DFT results

Task: estimate the phonons at Γ and the response to a field (r2SCAN+rVV10) result for trigonal GeSbTe [P3m1, #156] (temperature: 900, bands: hse06, carriers: electrons, doping: 19).
Answer: zero-frequency dielectric constant ε(0) given to AMSET 66.4 and effective polar phonon energy 16 meV

Task: estimate the r2SCAN result for orthorhombic Ba2WO5 [Cmc21, #36].
Answer: shear modulus 23 GPa and Young's modulus E 61 GPa

Task: estimate the G₀W₀@r2SCAN result for Al2SiC [R3m].
Answer: G0W0 quasiparticle lifetime of electrons 2 eV above the Fermi level 10.5 fs, inelastic mean free path (IMFP) of 2 eV electrons from G₀W₀ 8.0 nm, inelastic mean free path (IMFP) of 5 eV electrons from G₀W₀ 2.6 nm, inelastic lifetime τ of 2 eV holes in the G0W0 approximation 12.1 fs and G0W0 hole inelastic mean free path at 2 eV 7.9 nm

Q: What does Meep, on r2SCAN give for Co17Al15 [Fm-3m] (gap: HSE06, wavelength: 248, period: 100, width: 30, height: 150)?
A: The wire-grid polarizer extinction ratio at 248 nm is 52.9 dB and the wire grid polarizer transmission (248 nm) is 40 %.

Task: estimate the PBEsol result for tetragonal AuAlTe2 [I-42d, #122] (temperature: 300).
Answer: c-axis lattice thermal conductivity at 300 K (BTE, PBEsol) 0.55 W/m·K

Q: What does r2SCAN+rVV10 give for a (321)-oriented surface of cubic Ba8Au4AsP3 [Pm-3m, #221]?
A: The surface energy γ is 0.71 J m-2.

Q: What does r2SCAN+rVV10 give for orpiment (As2S3) [P21/c, #14]?
A: The calculated smallest direct gap is 2.01 eV.
In the lab, As2S3 (phase not stated) shows a smallest direct gap of 2.9 eV (single crystal, optical absorption and reflectivity).

Q: What does r2SCAN+rVV10 give for cubic Ba3NTe [Pm-3m, #221]?
A: The magnetic moment per atom is 0.00 μB/atom.

Q: What does PBEsol give for cubic Sr2Y6SbSe7 [Fm-3m, #225]?
A: The volume per atom is 25.1 A^3/atom.

Q: What does r2SCAN+D4 give for a (10-2)-oriented surface of monoclinic CdSb2Se2S2 [C2/m, #12]?
A: The surface energy γ is 0.31 J m-2.

Q: What does PBEsol, from the optical spectrum give for Li3MgHf8Zr4N16 [I4/mmm] (wavelength: 633, thickness: 10)?
A: The Drude plasma energy ħω_p is 5.35 eV.

Q: What does HSE06 give for KNaAl2Sb8 [P21/m]?
A: The calculated energy band gap is 0.69 eV.

Task: estimate the r2SCAN+rVV10 result for rhombohedral LiCuMo2N4 [R3m, #160] (remark: the magnetic order is undecided).
Answer: maximum local magnetic moment 0.27 Bohr magnetons, μ_0M 0.00 T, abs(P(E_F)) 0.00 % and E(lowest non-FM order) − E(FM) -2 meV per magnetic atom

Q: What does r2SCAN+rVV10 give for a (100)-oriented surface of monoclinic AlSb [Cm, #8] (remark: may be polar)?
A: The surface energy γ is 0.63 J m-2.

Q: What does r2SCAN+U give for orthorhombic K3FeO4 [Pnma, #62]?
A: The calculated energy band gap is 0.69 eV.

Q: What does r2SCAN give for a (110)-oriented surface of tetragonal ScHfZrN3 [I4mm, #107]?
A: The WF is 1.96 eV.

Task: estimate the r2SCAN+rVV10 result for CuMgPtO4 [P2/m].
Answer: volume per atom 10.4 A^3/atom

Task: estimate the r2SCAN+rVV10 result for a (100)-oriented surface of orthorhombic CdSb2 [Pna21, #33].
Answer: ionization potential 4.58 eV

Q: What does r2SCAN+rVV10 give for a (121)-oriented surface of orthorhombic NF3 [Pnma, #62]?
A: The surface energy γ is 0.09 J m-2.

Q: What does r2SCAN, at 300 K with vibrations give for orthorhombic NiGaAl2 [Pnma, #62]?
A: The mean atomic volume at T = 300 K (r²SCAN, lattice vibrations included) is 14.65 A^3/atom.

Q: What does r2SCAN+rVV10 give for hexagonal Cs2Pt [P63/mmc, #194] (without spin polarization)?
A: The formation energy per atom is -0.09 eV atom⁻¹.

Task: estimate the PBEsol result for Cu3Ga [I4/mmm].
Answer: volume per atom 12.0 A^3/atom

Task: estimate the DD-r2SCANH result for orthorhombic MgBeSiO4 [Pnma, #62].
Answer: calculated energy band gap 9.80 eV

Task: estimate the r2SCAN result for tetragonal YMg2Zr5CN7 [I4mm, #107].
Answer: minimum plasma energy over polarizations 4.58 eV, ω_p,mid/ω_p,max (principal values) 1, solar absorptance α_s (flat surface) 55 %, light transmittance τ_v of a layer of thickness 200 nm under daylight illumination 22 %, plasmonic quality factor −ε_1/ε_2 at 555 nm 0.00 and optical reflectance for 555 nm light 13 %

Task: estimate the r2SCAN result for orthorhombic LaPtTe [Pnma, #62].
Answer: calculated energy band gap 0.00 eV

Task: estimate the rev-vdW-DF2 result for rhombohedral Al(NH3)Br3 [R3m, #160].
Answer: calculated energy band gap 3.73 eV

Q: What does r2SCAN give for rhombohedral Y2Cu9Zn8 [R-3m, #166]?
A: The volume per atom is 14.3 A^3/atom.

Task: estimate the r2SCAN, from the elastic constants result for xenotime YPO4 [I41/amd].
Answer: polycrystalline longitudinal sound velocity 7.46 km/s, v_t (polycrystal) 3.92 km/s and elastic Debye temperature 555 K

Q: What does r2SCAN give for monoclinic GeB2O5 [C2, #5]?
A: The formation energy per atom is -2.19 eV atom⁻¹.

Task: estimate the r2SCAN+rVV10 result for a (10-2)-oriented surface of triclinic Sn4Si2TeSe2S5 [P1, #1].
Answer: surface energy γ 0.34 J m-2

Q: What does r2SCAN+rVV10 give for tetragonal CaSnTe2 [P4/nmm, #129]?
A: The formation energy per atom is -1.09 eV atom⁻¹.

Task: estimate the r2SCAN result for trigonal Sr2CaTi3Pd6Sb6 [P-3m1, #164] (remark: the magnetic order is undecided).
Answer: magnetic moment per atom 0.19 μB/atom